Calculated properties

Crystal  System  Theory  Remark  IS energy vs. isolated DB⁰ + H₂(g) + h⁺ at the Si VBM [eV]
trivalent Si center back-bonded to two Si atoms and one O atom near the Si(001)/HfSiO₄ interface  0.7 Å into the Si from interface 1, the upper (001) face of Si against HfSiO4, total charge +1, reaction: Si-H + H in a bond of the channel → bare Si + H2  hybrid DFT (HSE06)  one path at one site in one model; the reactants have a lower arrangement; this method missed its lab check  -0.54